DFT results

According to r²SCAN, Al1 Mg1 Pt1 in #62 has a Pt-5d N(E_F) per eV per Pt atom of 0.17 and an Al-3p N(E_F) per eV per Al atom of 0.47.
At the r2SCAN+rVV10 level, Cl6 K1 Li1 Pu1 in #163 shows a density of states effective mass for electrons of 22 m0, a CB effective density of states at 300 K of 2.6e+21 cm⁻³, a ΔE to next CB (same spin) of 0.00 eV, an effective mass of a hole (m*_h) of 20 m0, a density of states effective mass of holes of 9.7 m0 and a valence band effective density of states N_v at 300 K of 7.6e+20 cm⁻³.
At the r2SCAN+rVV10 level, C₁₆H₂₀CoN₁₄ in #2 shows a valence band effective density of states N_v at 300 K of 9.6e+20 cm⁻³, a splitting between the top valence band and the next same-spin band of 0.13 eV and a depth of the opposite-spin valence-band top below the VBM of 0.05 eV.
According to r2SCAN+rVV10, La₂(C₃H₂O₆)₃·6H₂O in #155 has a valence-band hole effective mass within the ab plane of 6.5 m0 and a hole effective mass along c of 2.5 m0.
At the r²SCAN level, NaPdIO6 in P312 shows an energy separation ΔE to the next valence band of 0.04 eV.
According to r²SCAN, Ge2 Pt2 Sm1 in #129 has an average atomic basin volume of samarium from Bader analysis of 18.4 Å^3, an average atomic basin volume of platinum from Bader analysis of 22.5 Å^3 and an average atomic basin volume of germanium from Bader analysis of 15.1 Å^3.
At the r²SCAN level, Cu1 Mn1 Np2 O8 in #65 shows a cell volume per atom of 12.1 Å3/atom.
At the r²SCAN level, Co1 Ga2 Ni1 Rh4 in #123 shows a ρλ along the worst axis of 26.6 ×10⁻¹⁶ Ω m² and a degree of spin polarization of the current of 93 %.
According to r²SCAN, Al2 S4 Zn1 in #82 has an energy above the convex hull of 0.0 meV atom⁻¹, an E_coh of 4.12 eV atom⁻¹ and a calculated density of 2.81 g cm⁻³. Experimentally, Al2 S4 Zn1 (wurtzite, P63mc) has a density of 2.63 g/cm³ (prepared at 1100 C, pycnometry).
At the r²SCAN level, Rh2 Sb1 Te3 in #6 shows a per-atom electron population of the occupied Rh(4d) states of 8.3, a rhodium 4d band centre (filled states only, Fermi level at zero) of -3.27 eV, a per-atom electron population of the occupied Sb(5s) states of 1.7, an antimony 5s band centre (filled states only, Fermi level at zero) of -9.88 eV, a per-atom electron population of the occupied Sb(5p) states of 3.1 and an antimony 5p band centre (filled states only, Fermi level at zero) of -3.79 eV.
At the r2SCAN+U+rVV10 level, F3 Fe1 in #12 shows a hole mass along an axis tilted 9° from [101] of 4.0 m0 and an effective mass of holes in the b direction of 18 m0.
At the r²SCAN level, C1 Sc2 Sn2 Y2 in #139 shows an intensity reflection coefficient at 450 nm of 40 %, an intensity reflection coefficient at 550 nm of 50 %, an intensity reflection coefficient at 633 nm of 49 % and an intensity reflection coefficient at 650 nm of 49 %.
At the r2SCAN+rVV10 level, K1 Na1 S3 in #36 shows a ΔE_f of -0.89 eV atom⁻¹.
According to r²SCAN, Bi1 O3 Rh1 in #161 has an elastic shear modulus of 58.5 GPa, an elastic modulus (E) of 155 GPa, a Poisson's ratio of 0.32, a calculated density of 9.65 g cm⁻³, a bulk modulus of elasticity of 133 GPa and a Ranganathan–Ostoja-Starzewski anisotropy index of 1.8.
At the HSE level, Cl10 Cs4 Mn3 in #139 shows a theoretical min. direct gap of 5.54 eV.
At the r²SCAN level, PdPtGa2 in P21 shows a cell volume per atom of 14.8 Å3/atom.